First-principles data

We ran PBE0-D3(BJ) on gaseous PCl2(NEt2) and found that its shortest P-Cl distance, centre to ligand is 2.079 Å, its longest phosphorus-chlorine distance from centre to ligand is 2.098 Å, its central-atom-to-ligand P-N distance is 1.649 Å, its intrinsic atomic orbital charge on the central P is 0.79 e and its q_Bader(P), central atom is 1.80 e. We ran r2SCAN-D4//PBE0-D3(BJ) on the gas-phase reaction [SbI3]2 → 2 SbI3 (remark: not checked against measurements; the dimer is a loose pair) and found that its dissociation enthalpy at 298 K is 25.5 kJ mol⁻¹.